First-principles data

PBEsol gives In2Au2Al3Sb7 (R3m) (on the lattice of In2Ga2Al3Sb7) a density of electronic states g(E) within roughly 0.4 eV on either side of the Fermi level of 0.294 states/eV per atom.